Q: What does DFT-PBEsol give for a MnP-type platinum silicide(001) slab (8.9-Å-thick slab)?
A: The DOS within ~0.2 eV of EF is 0.387 states/eV per atom.